Computed values

1. Rb2FeF5 in P4/mmm, +1.5% uniaxial strain along [001]: PET-OMat-S (machine-learned potential) strain energy E$_{s}$ 1.052 meV per atom, applied uniaxial stress (σ > 0 for tension) 1.118 GPa
2. Al$_{2}$Rh$_{3}$Fe in P4/mmm, -0.8% biaxial strain in the (001) plane: DFT (LDA) strain energy E$_{s}$ 1.345 meV per atom, average in-plane stress (tensile positive) -2.245 GPa
3. CdSnSSe in P2/m, -1.6% biaxial strain in the (001) plane: DFT-PBEsol strain energy E$_{s}$ 3.134 meV per atom, average in-plane stress (tensile positive) -1.357 GPa
4. Bi2TeO6 in Cmce, -3% biaxial strain in the (100) plane: DFT-r2SCAN (remark: doubtful) strain energy E$_{s}$ 19.84 meV per atom
5. TaTi$_{3}$C$_{3}$ in Cmcm, -1.6% biaxial strain in the (010) plane: PET-MAD-S 1.6 (machine-learned potential) strain energy E$_{s}$ 8.289 meV per atom, average in-plane stress (tensile positive) -7.313 GPa
6. SnZn$_{3}$CdO$_{6}$ in R3m, +4.5% shear strain between [1-100] and [0001]: WC strain energy E$_{s}$ 2.545 meV per atom, shear stress σ$_{s}$ 1.481 GPa
7. RuGa2 in Fddd, -0.5% biaxial strain in the (001) plane: SevenNet-l3i5 (machine-learned potential) strain energy E$_{s}$ 0.563 meV per atom, average in-plane stress (tensile positive) -1.236 GPa
8. SiGe4C3 in I-42m, +4.5% biaxial strain in the (100) plane, other dimensions held: vdW-DF strain energy E$_{s}$ 47.47 meV per atom, average in-plane stress (tensile positive) 9.714 GPa
9. ordered Hf$_{0.75}$Zr$_{0.25}$O$_{2}$ in Amm2, +2% biaxial strain in the (001) plane: DFT-PBEsol strain energy E$_{s}$ 15.58 meV per atom, average in-plane stress (tensile positive) 11.03 GPa
10. Ba$_{3}$SSe$_{2}$ in P-3m1, +1% biaxial strain in the (11-20) plane: DFT-r2SCAN strain energy E$_{s}$ 1.516 meV per atom, average in-plane stress (tensile positive) 0.753 GPa
11. RhFeLa$_{2}$Ge$_{4}$ in Amm2, +1.5% biaxial strain in the (010) plane, other dimensions held: MACE-MPA-0 (machine-learned potential) strain energy E$_{s}$ 5.493 meV per atom, average in-plane stress (tensile positive) 2.751 GPa
12. BiNiRhSrSb in P4/nmm, +2.25% shear strain between [100] and [001]: DFT-PBEsol (remark: doubtful) strain energy E$_{s}$ 0.969 meV per atom